According to r²SCAN, EuHo<sub>2</sub>S<sub>4</sub> (Pnma) has a maximum sphere-projected spin moment m<sub>s</sub> without 4f moments on Ho of 6.84 Bohr magnetons and an energy of the lowest competing magnetic order relative to the lowest altermagnetic order of -0.4 meV per magnetic atom.